Task: estimate the HSE result for SrMoS3 in Pm-3m (at 3 GPa).
Answer: near-Fermi-level density of states (DOS, window half-width ≈ 0.2 eV) 0.414 states/eV per atom

Task: estimate the DFT-LDA result for HfPdNiAl in P-6m2.
Answer: near-Fermi-level density of states (DOS, window half-width ≈ 0.2 eV) 0.601 states/eV per atom

Task: estimate the LAK result for Mo₂SnS₃Se₃ in P3m1.
Answer: near-Fermi-level density of states (DOS, window half-width ≈ 0.2 eV) 0.272 states/eV per atom

Task: estimate the r²SCAN+rVV10 result for alpha-Ti₃Au.
Answer: near-Fermi-level density of states (DOS, window half-width ≈ 0.2 eV) 1.461 states/eV per atom and mean Fermi speed 1.953 10⁵ m/s

Task: estimate the r²SCAN+rVV10 result for intermetallic Au₂Cu₃NiGa₂ in Amm2 (same cell size and shape as Au₂Cu₃NiSn₂).
Answer: near-Fermi-level density of states (DOS, window half-width ≈ 0.2 eV) 0.412 states/eV per atom

Q: What does GGA-PBEsol give for cadmium nitride in P-3m1?
A: The near-Fermi-level density of states (DOS, window half-width ≈ 0.2 eV) is 0.099 states/eV per atom.

Q: What does DFT-LDA give for intermetallic FeRu₃ in I4/mmm (remark: not the ground state)?
A: The near-Fermi-level density of states (DOS, window half-width ≈ 0.2 eV) is 1.329 states/eV per atom, the mean Fermi speed is 4.403 10⁵ m/s, the spin polarisation near the Fermi level is -7.27 % and the highest spin magnetic moment among all atomic sites is 0.769 μ_B.

Q: What does DFT-LDA give for the hafnium tantalum tungsten germanide HfTaW₂Ge₂ in P4mm (same cell size and shape as HfTaV₂Ge₂)?
A: The near-Fermi-level density of states (DOS, window half-width ≈ 0.2 eV) is 0.481 states/eV per atom.

Q: What does HLE17 give for NbCdI4 in C2/m?
A: The near-Fermi-level density of states (DOS, window half-width ≈ 0.2 eV) is 0.924 states/eV per atom.

Task: estimate the GGA-PBEsol result for Cu₃SbS₄ in P-43m (same cell size and shape as Cu₃AsS₄).
Answer: near-Fermi-level density of states (DOS, window half-width ≈ 0.2 eV) 0.216 states/eV per atom

Q: What does GGA-PBEsol give for the lead rhodium fluoride PbRhF₆ in R-3m (same cell size and shape as BaRhF₆)?
A: The near-Fermi-level density of states (DOS, window half-width ≈ 0.2 eV) is 0.787 states/eV per atom, the spin polarisation near the Fermi level is -94.53 % and the highest spin magnetic moment among all atomic sites is 0.655 μ_B.

Task: estimate the r²SCAN result for Ta4V5 in P-3m1.
Answer: near-Fermi-level density of states (DOS, window half-width ≈ 0.2 eV) 1.597 states/eV per atom, Hill shear modulus 44.54 GPa, E_VRH 124.1 GPa, elastic constant C11 250.4 GPa, elastic constant C12 166.4 GPa and elastic constant C13 168.7 GPa

Task: estimate the GGA-PBEsol result for intermetallic FePtPd₃Ir₃ in Pmm2.
Answer: near-Fermi-level density of states (DOS, window half-width ≈ 0.2 eV) 1.087 states/eV per atom, spin polarisation near the Fermi level 0.26 % and highest spin magnetic moment among all atomic sites 2.978 μ_B

Q: What does WC give for Ni3AgSn2Sb in Cm?
A: The near-Fermi-level density of states (DOS, window half-width ≈ 0.2 eV) is 0.477 states/eV per atom.

Q: What does HSEsol give for intermetallic NdPd₂Sn₂ in I4/mmm (uniaxial strain ε = -1% along [100]) (remark: doubtful)?
A: The near-Fermi-level density of states (DOS, window half-width ≈ 0.2 eV) is 0.442 states/eV per atom and the spin polarisation near the Fermi level is -5.18 %.

Q: What does BEEF-vdW give for BaCuAg2In in I4mm?
A: The near-Fermi-level density of states (DOS, window half-width ≈ 0.2 eV) is 0.482 states/eV per atom.